Computed values

Ag (100) [Fm-3m] deposited on IrP3 (100) [Im-3] was studied in r²SCAN+rVV10 (remark: this method failed a lab check: work of separation), where its work of separation equals 1.65 J/m². Within r²SCAN+rVV10, Pnma Ni2Si(100) on F-43m CuI(110) (remark: this method failed a lab check: work of separation) is found to have a work of separation of 1.26 J/m². Within r²SCAN with HSE06 band edges, the interface between NiSb and GaP (001) (remark: this method failed a lab check: a barrier's change between two contacts on one III–V crystal; this method failed a lab check: a barrier's change between two nitrides or other such compounds on Si or Ge) is found to have an electron barrier of 1.32 eV and a hole barrier of 0.919 eV. Within r²SCAN+rVV10 with HSE06 band edges, YPt2 (111) [Fd-3m]/K3Sb (0001) [P6_3/mmc] (remark: this method failed a lab check: a barrier's change between two metals on one substrate) is found to have an electron barrier of -0.323 eV and a hole barrier of 1.19 eV. Within r²SCAN+rVV10 with HSE06 band edges, NaErS2 (10-14) [R-3m] covered by GaP (110) [F-43m] (remark: 4f levels left out) is found to have a valence offset (film less substrate) of 1.32 eV and a conduction offset (film less substrate) of 0.393 eV. P21/m HfS3(001) on P42/mnm GeO2(110) was studied in r²SCAN+rVV10, where its work of separation equals 0.287 J/m², its shortest distance across equals 2.94 Å and its interface dipole equals -0.106 eV. tetragonal AlPtSbO6 (P4_2nm) was studied in r2SCAN meta-GGA, where its shear modulus equals 117 GPa and its Young's modulus equals 302 GPa. Mg3Zn3In2N2S6 (Pca21) (carriers: electrons) was studied in HSE06 with spin-orbit coupling where it matters, at 300 K, where its density-of-states mass of the electrons in HSE06 equals 0.40 mₑ. Within HSE06 hybrid DFT, orthorhombic GaIn4N5 (Cmc2_1) is found to have a least vertical distance from the electrons' band to the next, near its edge, in HSE06, up to 5 eV of 2.96 eV. Ag3PS4 (100) [Pmn2_1] covered by RbCl (110) [Fm-3m], coincidence cell 3 was studied in r²SCAN+rVV10 with HSE06 band edges, where its valence offset (film less substrate) equals -2.44 eV and its conduction offset (film less substrate) equals 1.55 eV. MgAl2Se4 (0001) [R-3m] deposited on GaAs (111)A [F-43m], coincidence cell 2 was studied in r²SCAN+rVV10, where its work of separation equals 0.341 J/m², its shortest distance across equals 3.10 Å and its interface dipole equals -0.580 eV. KF (100) [Fm-3m] covered by LiCl (100) [Fm-3m] was studied in r²SCAN+rVV10 with HSE06 band edges, where its valence offset (film less substrate) equals 2.25 eV and its conduction offset (film less substrate) equals 1.74 eV. Within HSE06+SOC, In0.9375Ga0.0625As/In0.8125Al0.1875As on In0.875Al0.125As(001) is found to have an electron barrier from the first layer into the second of 0.250 eV, a hole barrier from the first layer into the second of 0.103 eV, a theoretical first layer's gap of 0.322 eV and a theoretical second layer's gap of 0.676 eV. hexagonal LuBO3 (P6_3/m) was studied in r2SCAN meta-GGA, where its bulk modulus equals 174 GPa. Within r²SCAN+rVV10, LaBi (100) [Fm-3m] deposited on CdS (10-10) [P6_3mc] (remark: this method failed a lab check: work of separation) is found to have a work of separation of 0.786 J/m². Within r²SCAN+rVV10, SrF2 (111) [Fm-3m] deposited on Zr3GeO8 (001) [I-42m] is found to have a work of separation of 1.14 J/m², a shortest distance across of 2.26 Å and an interface dipole of -1.79 eV.